crystal, symmetry, functional, remark, result
Ga₆Co₆Ca, "Immm, orthorhombic", r2SCAN meta-GGA, -, heat of formation -0.2 eV atom⁻¹
Ni₃CoFe, "Cmcm, orthorhombic", r2SCAN meta-GGA, -, modulus of rigidity 97.8 GPa; elastic modulus (E) 254 GPa; Poisson ratio (ν) 0.30; ρ 8.93 g/cm3; bulk modulus (K) 212 GPa; universal anisotropy factor A_U 1.7
Al₂Mg₅Sr, "Immm, orthorhombic", r2SCAN meta-GGA, -, width of the energy range where the principal components of Re ε differ in sign 0.00 eV; mean imaginary dielectric constant ε₂ due to interband transitions at wavelengths of 800 to 2500 nm 28
Al₂Au₂MgY, "P3̄m1, trigonal", r2SCAN meta-GGA, -, "occupation n_4d per Y atom 2.1; yttrium 4d band centre (filled states only, Fermi level at zero) -2.31 eV; occupation n_5d per Au atom 9.6; gold 5d band centre (filled states only, Fermi level at zero) -5.54 eV; occupation n_3p per Al atom 2.7; aluminum 3p band centre (filled states only, Fermi level at zero) -3.06 eV"
TeSe₂, "P1, triclinic", r2SCAN meta-GGA, -, r2SCAN E_g w/o SOC 1.10 eV
Zn₂Au₅Ag, "Pbam, orthorhombic", r2SCAN meta-GGA, -, DOS(E_F) (with SOC) 0.29 per eV per atom
SnInAu₆, "I4/mmm, tetragonal", r2SCAN meta-GGA, -, modulus of rigidity 19.7 GPa; elastic modulus (E) 55.8 GPa; Poisson ratio (ν) 0.42; ρ 15.3 g/cm3; bulk modulus (K) 106 GPa; universal anisotropy factor A_U 1.4
Nb₁₄Ba₄O₂₃, "Cmmm, orthorhombic", r2SCAN meta-GGA, -, 450 nm reflectance 29 %; 550 nm reflectance 36 %; 633 nm reflectance 38 %; 650 nm reflectance 38 %
SrBr2·2H2O, C2/c, r2SCAN meta-GGA, -, r2SCAN E_g w/o SOC 4.89 eV
In₃AgCa₆, "P2₁/m, monoclinic", r2SCAN meta-GGA, -, NN Ca–Ag separation 3.08 Å; NN Ca–In separation 3.18 Å; NN In–In separation 3.29 Å
Th2CF2, P-3m1, HSE06 hybrid DFT, -, calculated electronic band gap E_g with SOC included 0.00 eV
RhFeCaC₂, "I4̄m2, tetragonal", r2SCAN meta-GGA, -, NN Fe–C separation 2.01 Å; NN Rh–C separation 2.01 Å; NN Ca–C separation 3.00 Å
Mn4GeSiC2, P-6m2, r2SCAN meta-GGA, -, calculated band-gap energy 0.0 eV
Sn₅Sb₄Se, "I4/mmm, tetragonal", r²SCAN+rVV10, -, width of the energy range where the principal components of Re ε differ in sign 0.00 eV; mean imaginary dielectric constant ε₂ due to interband transitions at wavelengths of 800 to 2500 nm 56
Y5Ge3, P63/mcm, r2SCAN meta-GGA, -, Y 4d projected DOS at the Fermi level (states/eV per Y atom) 0.70; Ge 4s projected DOS at the Fermi level (states/eV per Ge atom) 0.005; Ge 4p projected DOS at the Fermi level (states/eV per Ge atom) 0.066
BiCdPuO6, P-31c, r²SCAN+U, -, electric field gradient V_zz at O -5.47 ×10²¹ V/m²; asymmetry parameter η of the O EFG tensor 0.54; magnitude of the O quadrupole coupling constant 3.38 MHz; highest pure quadrupole resonance frequency of oxygen 0.966 MHz
Mg(BC₄N₄)₂·2H₂O, "I4̄2d, tetragonal", r²SCAN+rVV10 shifted to the HSE06 gap, -, refractive index at 589 nm (E ⊥ c) 1.58; RI at 589 nm (along c) 1.57
antiperovskite Co3SnC, Pm-3m, r2SCAN meta-GGA, -, "CIELAB lightness 72; color coordinate a* -7; CIELAB b* (+ yellow, − blue) 7; CIELAB chroma C* 10"
AgLa₃N, "Pnma, orthorhombic", r²SCAN+rVV10, -, "occupation n_5d per La atom 2.0; lanthanum 5d band centre (filled states only, Fermi level at zero) -1.60 eV; occupation n_4f per La atom 0.2; lanthanum 4f band centre (filled states only, Fermi level at zero) -1.95 eV; occupation n_4d per Ag atom 9.7; silver 4d band centre (filled states only, Fermi level at zero) -5.00 eV"
HgAg₂I₃Br, "Cm, monoclinic", r²SCAN+rVV10, -, effective mass of holes in a direction inclined at 6° to [101] 0.82 m₀; hole effective mass along b 1.4 m₀; effective mass of holes in a direction inclined at 14° to [101̄] 2.5 m₀
GdLiFr₂Br₆, "Fm3̄m, cubic", r²SCAN+rVV10, -, opposite-spin valence band edge below the VBM 0.00 eV; opposite-spin CBM relative to the overall CBM 0.93 eV
CoSeO₄·5H₂O, "P1̄, triclinic", HSE06 hybrid DFT, -, calculated band-gap energy 4.5 eV
CrInCl₂F, "P4/mmm, tetragonal", r²SCAN+U, -, heat of formation -1.6 eV atom⁻¹
Tl2Se5, C2/m, r²SCAN+rVV10, -, electron mass 10° off the a-axis 0.13 m₀; electron effective mass at 10° from the normal to the ab plane 0.23 m₀; electron m* (∥ b) 0.27 m₀
Ca₃SbP, "C2/m, monoclinic", r²SCAN+rVV10, -, mean atomic volume 30 Å³ per atom
Pt₅LaGe₂, "Immm, orthorhombic", r2SCAN meta-GGA, -, plasma energy ħω_p 3.56 eV; Fermi velocity v_F (rms) 4.31 ×10⁵ m/s; λ × ρ_0 18.5 ×10⁻¹⁶ Ω m²; lowest Drude plasma frequency 3.43 eV; Drude plasma energy (maximum over directions) 3.79 eV; product of resistivity and electron mean free path along the most favourable axis 14.9 ×10⁻¹⁶ Ω m²
MgHfSb, P4/nmm, r2SCAN meta-GGA, -, interband ε_2 at 0.5 eV 2.4; interband ε_2 at 0.75 eV 3.2; interband ε_2 at 1 eV 3.3; interband ε_2 at 1.25 eV 3.8; interband ε_2 at 1.5 eV 6.0; interband ε_2 at 2 eV 15
GaPuF6, R-3m, r2SCAN meta-GGA, -, E above hull 93 meV atom⁻¹; crystal binding energy relative to isolated atoms 4.87 eV atom⁻¹; ρ 4.89 g/cm3
MgCa₂Rb₃Cl₉, "P3̄m1, trigonal", r²SCAN + SOC, -, spin-orbit splitting energy Δ_0 of the valence band 0.065 eV; spin splitting of the valence band 0.00 meV; spin-splitting parameter α of the valence band 0.00 eV Å; conduction-band spin splitting Δ_c 0.00 meV; spin-splitting parameter α of the conduction band 0.00 eV Å
ordered Ta₀.₅Nb₀.₅Sb₂, "Cm, monoclinic", r2SCAN meta-GGA, "metallic, and in good metals electrons carry most of the heat", B/G ratio 1.39; longitudinal sound velocity v_L 4.74 km s⁻¹; transverse speed of sound 2.88 km s⁻¹; average sound velocity 3.18 km s⁻¹; Debye temperature (Θ_D) 334 K; minimum lattice thermal conductivity 0.73 W/m·K
Pt₄MnW, "P4/mmm, tetragonal", r2SCAN meta-GGA, -, plasma energy ħω_p 5.11 eV; Fermi velocity v_F (rms) 5.37 ×10⁵ m/s; λ × ρ_0 11.1 ×10⁻¹⁶ Ω m²; lowest Drude plasma frequency 2.94 eV; Drude plasma energy (maximum over directions) 5.90 eV; product of resistivity and electron mean free path along the most favourable axis 8.64 ×10⁻¹⁶ Ω m²
CsOCN, "Ima2, orthorhombic", r2SCAN meta-GGA, -, average QTAIM atomic volume of Cs 36.6 Å^3; average QTAIM atomic volume of C 7.5 Å^3; average QTAIM atomic volume of O 19.2 Å^3; average QTAIM atomic volume of N 22.1 Å^3